Y4Te3S4 (No. 12) / DFT (r2SCAN) / electron effective mass m* 0.38 m₀
Mg7S5Se2 (No. 166), -2.4% biaxial strain in the (0001) plane, other dimensions held / TASK / theoretical minimum direct band gap 5.056 eV
Y4SeTe2 (No. 166) / DFT (PBEsol) / minimum optical phonon frequency ω_min at the Γ point (imaginary modes negative) 61.69 cm⁻¹
Sc3In2N5 (Immm) / rSCAN / reciprocal of the direction-averaged inverse hole effective mass 0.553 m₀
Pt2Pd3Si4 (P3m1) / DFT (r2SCAN) / theoretical band gap Eg 0.00 eV
ZrPo (No. 194) / hybrid DFT (HSE06) / DOS within ~0.2 eV of EF 0.279 states/eV per atom
ordered HgMnSe0.5Te1.5 (No. 156) / DFT (r2SCAN) / atomic volume 32.4 Å^3/atom
orthorhombic tridymite (SiO2) (No. 20) / TPSS / electron effective mass m* 0.56 m₀; vs measured: SiO2 (amorphous): electron mass 0.5 m_e (film, tunnelling effective mass, thermally grown thin oxide, Fowler-Nordheim tunnelling)